Simulation summary

Compound, Space group, System, Functional, Work function [eV]
monoclinic Ag8MgSn2(110), C2/m, film thickness 11.8 Å, r2SCAN+rVV10, 4.30